Computed values

Task: estimate the r2SCAN result for the (001) CuRhS2O8 surface (space group C2/m, no. 12) (terminated by half a plane of Cu over O).
Answer: change in distance of the outermost Cu atoms from the slab midplane on relaxation -0.45 Å

Task: estimate the r2SCAN+rVV10 result for a self-trapped hole (STH) in divanadium pentoxide (space group C2/m, no. 12).
Answer: trapping energy E_trap 0.32 eV, energy level above the valence band maximum 1.04 eV, lattice deformation energy 0.72 eV and hopping energy barrier E_hop 0.08 eV

Q: What does DD-RSH-CAM give for the point defect In_Cd in CdHgSeS (space group R3m, no. 160)?
A: The ε(0/+) − E_v is 0.91 eV and the E_c − ε(0/+) is 0.00 eV.

Task: estimate the HSE06 result for the (001) PbBiO5As surface (space group C2/m, no. 12) (terminated by O over As, from the bulk band edges).
Answer: electron affinity (EA) 4.83 eV

Q: What does r2SCAN give for the (010) Pt3Ni3Sc2 surface (space group Pmmm, no. 47) (terminated by Sc2NiPt over Ni2Pt2)?
A: The electron work function is 4.14 eV.

Q: What does r2SCAN give for the (110) Ir4Fe surface (space group I4/m, no. 87) (terminated by half a plane of Fe over Ir)?
A: The electron work function is 4.50 eV.

Task: estimate the r2SCAN result for the (001) AlGaPd2Sr surface (space group P4/nmm, no. 129) (terminated by half a plane of Sr over Al).
Answer: electron work function 2.48 eV

Q: What does r2SCAN give for aluminum interstitial migration in disilicon dinitride oxide (orthorhombic, q = +3) (remark: this method missed its lab check)?
A: The migration energy along the [0 0 1] direction is 0.82 eV.

Q: What does r2SCAN give for the (11-20) In3Ni2 surface (space group P-3m1, no. 164) (terminated by In3Ni2 over In3Ni2)?
A: The γ_surf is 1.08 J/m².

Q: What does r2SCAN+rVV10 give for the (010) Al2InSb3 surface (space group Cc, no. 9) (terminated by InAlSb2 over Al2Sb2, from the bulk band edges)?
A: The ionization energy is 4.95 eV.

Q: What does r2SCAN with HSE06 band edges give for the point defect V_Se in ScAgSe2 (space group P-3m1, no. 164) (remark: further charges may be stable)?
A: The no-phonon line energy for electron trapping by the defect in charge state +2 is 0.92 eV, the reorganization energy for electron capture by the q = +2 defect is 0.58 eV, the ⟨ħω⟩ (e⁻ capture, initial q = +2) is 8 meV, the Huang–Rhys factor S (lower bound, electron capture, q = +2) is 73.8 and the classical nonradiative multiphonon (NMP) barrier for electron capture in charge state +2 is 0.05 eV.

Task: estimate the r2SCAN with HSE06 band edges result for the point defect Al_C in rhombohedral tetraboron carbide (space group R-3m, no. 166) (lattice site 3a (0 0 0), growth environment most favourable for its incorporation).
Answer: defect formation energy of the +2 charge state for E_F at the valence band edge -0.64 eV, defect formation energy of the +1 charge state for E_F at the valence band edge -1.13 eV, defect formation energy of the 0 charge state for E_F at the valence band edge -0.02 eV and defect formation energy of the -1 charge state for E_F at the valence band edge 2.02 eV